DFT results

Within PET-OMAD-S+D3(BJ) (machine-learned potential), Ga3 Se2 Te1 (Cm, No. 8) is found to have a Voigt–Reuss–Hill shear modulus of 20.19 GPa, a Young's modulus (Voigt–Reuss–Hill average) of 50.58 GPa and a Poisson's ratio (Voigt–Reuss–Hill average) of 0.253.
Within r2SCAN+SOC, MgPd2Ga (Cmcm) is found to have a density of states within about 0.2 eV of the Fermi energy of 0.368 states/eV per atom.
Ag1 Ga1 Hf1 (P-6m2, No. 187) was studied in HSE06 (remark: doubtful: it includes the strain energy of another functional's geometry), where its heat of formation equals -0.27 eV atom⁻¹.
Ga5 P3 Sb2 (I-4m2, No. 119) was studied in r2SCAN, where its volume equals 23.4 Å³/atom.